cubic NaF(100) on rhombohedral NaRhO2(10-14) / r2SCAN+rVV10 with HSE06 band edges / valence offset (film less substrate): -4.56 eV / conduction offset (film less substrate): 1.03 eV
PbFCl-type BaHCl(001) on cubic KCl(100), fit 2 / r2SCAN+rVV10 with HSE06 band edges / valence offset (film less substrate): 1.41 eV / conduction offset (film less substrate): -0.755 eV
cubic SrO(100) on eulytite-type Bi4Ge3O12(100) / r2SCAN+rVV10 with HSE06 band edges / valence offset (film less substrate): 1.06 eV / conduction offset (film less substrate): 1.26 eV
cubic NaCl(110) on tetragonal Ga2AsP(112) [zincblende (110)], fit 3 / r2SCAN+rVV10 with HSE06 band edges / valence offset (film less substrate): -3.88 eV / conduction offset (film less substrate): 1.05 eV
rhombohedral InSe(0001) on trigonal CaZn2P2(0001) / r2SCAN+rVV10 with HSE06 band edges / valence offset (film less substrate): -1.41 eV / conduction offset (film less substrate): -1.79 eV
rock-salt KF(100) on cubic SrN2O6(100) / r2SCAN+rVV10 with HSE06 band edges / valence offset (film less substrate): 1.86 eV / conduction offset (film less substrate): 4.48 eV
C-type Gd2O3(110) on tetragonal Ga2AsP(112) [zincblende (110)] / r2SCAN+rVV10 with HSE06 band edges (remark: 4f levels left out) / valence offset (film less substrate): -3.15 eV / conduction offset (film less substrate): 0.486 eV
P-3m1 SrZn2P2(0001) on P-3m1 SrMg2Bi2(0001) / r2SCAN+rVV10 with HSE06 band edges / valence offset (film less substrate): -0.885 eV / conduction offset (film less substrate): -0.00400 eV
Fm-3m SrCl2(111) on R-3m Sb2Te2Se(0001) / r2SCAN+rVV10 with HSE06 band edges / valence offset (film less substrate): -3.28 eV / conduction offset (film less substrate): 3.16 eV
Fm-3m NaCl(100) on P42/nmc Zn3P2(100), fit 2 / r2SCAN+rVV10 with HSE06 band edges / valence offset (film less substrate): -3.74 eV / conduction offset (film less substrate): 1.77 eV
trigonal MgO2H2(0001) on monoclinic MnPS3(001) / r2SCAN+rVV10 with HSE06 band edges / valence offset (film less substrate): 1.20 eV / conduction offset (film less substrate): 4.75 eV
cubic ZnSe(110) on orthorhombic Sb2S3(100), fit 2 / r2SCAN+rVV10 with HSE06 band edges / valence offset (film less substrate): -0.156 eV / conduction offset (film less substrate): 0.401 eV
cubic BaF2(110) on tetragonal AgAlS2(101) / r2SCAN+rVV10 with HSE06 band edges / valence offset (film less substrate): -3.29 eV / conduction offset (film less substrate): 2.36 eV
hexagonal AlN(10-10) on hexagonal LiO(10-10) / r2SCAN+rVV10 with HSE06 band edges / valence offset (film less substrate): 0.124 eV / conduction offset (film less substrate): 1.41 eV
cubic RbCl(100) on cubic Mg3NF3(100) / r2SCAN+rVV10 with HSE06 band edges / valence offset (film less substrate): -1.88 eV / conduction offset (film less substrate): -1.07 eV
cubic KBr(110) on hexagonal CdSe(10-10), fit 2 / r2SCAN+rVV10 with HSE06 band edges / valence offset (film less substrate): -1.64 eV / conduction offset (film less substrate): 2.42 eV
cubic Ar(100) on tetragonal NdOBr(001) / r2SCAN+rVV10 with HSE06 band edges (remark: 4f levels left out) / valence offset (film less substrate): -3.25 eV / conduction offset (film less substrate): 1.67 eV
P63/mmc InSe(0001) on C2/c SrAl4O7(100) / r2SCAN+rVV10 with HSE06 band edges / valence offset (film less substrate): 0.857 eV / conduction offset (film less substrate): -3.61 eV
cubic SrF2(111) on cubic BeS(111)B / r2SCAN+rVV10 with HSE06 band edges / valence offset (film less substrate): -4.24 eV / conduction offset (film less substrate): 0.755 eV
rock-salt MgO(100) on tetragonal AuI(001) / r2SCAN+rVV10 with HSE06 band edges / valence offset (film less substrate): -1.45 eV / conduction offset (film less substrate): 3.15 eV
cubic Li2S(111) on hexagonal PbI2(0001) [4H polytype] / r2SCAN+rVV10 with HSE06 band edges / valence offset (film less substrate): 1.38 eV / conduction offset (film less substrate): 3.50 eV